Calculated properties

Al2SeSBr2 in #8 / r2SCAN+rVV10 / mean Bader charge (Al) 2.31 e / mean Bader charge (Se) -1.48 e / mean Bader charge (S) -1.57 e / mean Bader charge (Br) -0.79 e
YbAgSb in Pnma / r²SCAN / nearest neighbours (Ag–Sb) 2.85 Å / nearest neighbours (Yb–Sb) 3.14 Å
SrF4 in #12 / r²SCAN / shear modulus 23.2 GPa / Young's modulus 57.4 GPa / Poisson ratio 0.24 / density 3.96 g/cm³ / hydrostatic bulk modulus 17.5 GPa / universal anisotropy index 8.0
Np3ZrP4 in #65 / r²SCAN / resistivity times mean free path along worst axis 26.9 ×10⁻¹⁶ Ω m² / spin polarisation of current -44 %
Sc2Pt3CuSi4 in #115 / r²SCAN / electrons per atom (filled shells, Sc 3d) 1.8 / band centre from the Fermi level (filled shells, Sc 3d) -2.13 eV / electrons per atom (filled shells, Pt 5d) 9.0 / band centre from the Fermi level (filled shells, Pt 5d) -4.74 eV / electrons per atom (filled shells, Cu 3d) 9.7 / band centre from the Fermi level (filled shells, Cu 3d) -3.62 eV
Zr6SiBi2 in #189 / r²SCAN / permittivity at 633 nm (ε1) -4.1 / permittivity at 633 nm (ε2) 25
SrCaBiI in #166 / r2SCAN+rVV10 / distance to the next valence band 0.00 eV
SrZnGaAl2 in #107 / r²SCAN / permittivity at 633 nm (ε1) 12 / permittivity at 633 nm (ε2) 28